Simulation summary

With r²SCAN, we obtain for the hcp Ru (21-31) twin grain boundary with Al solute atoms (substituting for Ru, 1.07 solute atoms per nm²) a shortest Al-Ru distance of 2.43 Å, a Bader charge of the Al solute of 2.00 e and an expansion normal to the boundary, relative to the clean one of -0.01 Å.
Calculations on aluminum replacing ruthenium at a Σ5 (310)[001] symmetrical tilt boundary in CsCl-structured RuAl (1.18 solute atoms per nm²) with r²SCAN yield a shortest Al-Ru distance of 2.43 Å, a shortest Al-Al distance of 2.48 Å and an expansion normal to the boundary, relative to the clean one of 0.02 Å.